Computed values

Within r2SCAN meta-GGA, chalcopyrite silver selenogallate is found to have an average electronic permittivity ε$_{el}$ of 7.77. Experiment gives it an electronic permittivity of 6.8 (298 K).